Calculated properties

The reaction C2H5* → C2H5(g) (desorption of a radical) at a surface As atom on otherwise clean InAs(001)-β2(2×4) (a neighbouring As bears nothing, the dimer is a top one, 2.96 nm² cell) was studied in HSE06-D3(BJ)//r²SCAN+rVV10 (remark: not checked against measurements), where its desorption energy equals 1.58 eV.